First-principles data

[r2SCAN] Ba6InMg2 (Fmmm, #69): nearest-neighbour Ba–In distance = 3.65 Å, nearest-neighbour Ba–Mg distance = 3.70 Å
[r2SCAN] GaNiZr4 (I422, #97): nearest-neighbour Ni–Ga distance = 2.57 Å, nearest-neighbour Zr–Ni distance = 2.84 Å
[r2SCAN] Rh2TiZn (Fm-3m, #225): nearest-neighbour Rh–Zn distance = 2.62 Å, nearest-neighbour Ti–Rh distance = 2.62 Å
[r2SCAN] CFeMgSc2 (P4/mmm, #123): nearest-neighbour Fe–C distance = 1.87 Å, nearest-neighbour Sc–C distance = 2.33 Å, nearest-neighbour Sc–Mg distance = 2.99 Å
[r2SCAN] In5IrYb (P4/mmm, #123): nearest-neighbour Ir–In distance = 2.76 Å, nearest-neighbour In–In distance = 2.98 Å, nearest-neighbour Yb–In distance = 3.22 Å
[r2SCAN] YFeGe (I4/mmm): nearest-neighbour Fe–Ge distance = 2.56 Å, nearest-neighbour Y–Ge distance = 2.91 Å
[r2SCAN+rVV10] BrCs4IO (P21/m, #11): nearest-neighbour Cs–O distance = 2.56 Å, nearest-neighbour Cs–Br distance = 3.61 Å, nearest-neighbour Cs–I distance = 3.94 Å
[r2SCAN+rVV10] Au3NbSe4 (P-43m, #215): nearest-neighbour Nb–Se distance = 2.52 Å, nearest-neighbour Au–Se distance = 2.57 Å